[r2SCAN] Al substituting for Ti in a stack of amorphous HfO2 sandwiched between TiN(111) electrodes, with 5.2 nm⁻² of excess O, electrode plane in contact with the oxide, interface 1, first shell of 3 N + 3 O, defect coverage 8.6×10¹³ cm⁻² (remark: one site in one model; the oxide holds a little charge at the Fermi level; only its sign was checked against measurements): change in the barrier to electrons at the gate electrode (positive when the effective work function goes up) = -0.03 eV
[r2SCAN] substitutional titanium on the zirconium site in an orthorhombic Hf0.5Zr0.5O2 capacitor with TiN(111) top and bottom electrodes, 2.8 Å from the outermost electrode plane at interface 1, site bonded to 6 O, 6.3×10¹³ cm⁻² (remark: one site in one model; includes another atom's leaving its site; the oxide holds a little charge at the Fermi level; only its sign was checked against measurements): change in the barrier to electrons at the gate electrode (positive when the effective work function goes up) = 0.05 eV
[PBEsol] C replacing N in the TiN(001)/m-ZrO2(010)/TiN(001) stack with 5.5 additional O per square nanometre, interface 1, electrode-side interfacial plane, coordination 5 Ti, 9.2×10^13 cm^-2 (remark: one site in one model; only its sign was checked against measurements): change in the barrier to electrons at the gate electrode (positive when the effective work function goes up) = 0.05 eV